Calculated properties

We ran PBEsol on r²SCAN geometries on a single W impurity in carbon-doped silicon oxide (SiCOH) with 25% CH2 bridging (charge q = 0, average of all cells) (remark: not checked against measurements; the glass is a bond-switching model; an electronic state is unsure; a saddle is unconfirmed; a lower path may be missing) and found that its barrier to diffuse 10 Å from its lowest-energy site is 3.40 eV. We ran HSE06 on r²SCAN geometries on In_i in a-SiCN:H ([H] = 21 at.%) (charge q = +1, average of all cells) (remark: not checked against measurements; the glass is a bond-switching model; the guest binds to a flaw of the glass in some cells; the glass settles at the lowest site, which raises the barrier; a lower path may be missing) and found that its barrier to diffuse 10 Å from its lowest-energy site is 3.03 eV.